First-principles data

r2SCAN+rVV10 gives an unsupported 6-cation-layer Hf$_{0.5}$Zr$_{0.5}$O$_2$ (101) slab cleaved from the tetragonal P42/nmc phase (indexed on a 3.6 × 3.6 × 5.2 Å cell, Hf and Zr in alternate planes, with 2 H2O taken up on each face, doped with 1 Si for Hf per 45 Å² cell, dopants in the outermost cation layer at the face with the higher vacuum level before doping) (remark: not checked against measurements) an average ECN of Si of 4.0, a mean Si bond distance of 1.667 angstrom, an average Bader charge of Si of 3.21 e and a mean bond-vector change far from the dopant atoms of 0.02 angstrom.